Zr2NiPd intermetallic (#26) by r2SCAN → volume 17.8 A^3/atom
trifluoroiodomethane (#36), (010) in-plane biaxial strain of -1.5% by SevenNet-0+D3(BJ) (machine-learned potential) → volume 19.4 A^3/atom